Calculated properties

1. Mo4S2Se5Te (P3m1), point defect Mo_{Se}^{0} (site 3 of 5), 36-atom cell: LDA (remark: doubtful: the moment doesn't fit the electron count, so bands are partly filled on this k-mesh) net magnetic moment of the simulation cell (spin only) 1.503 μ_B, largest local magnetic moment (spin contribution) 0.877 μ_B
2. Ga12PtY4 (Im-3m), point defect Sn_{Ga} (12-fold site), 1 in 24: PBEsol (remark: doubtful) electronic density of states near the Fermi level (within about 0.4 eV) 0.296 states/eV per atom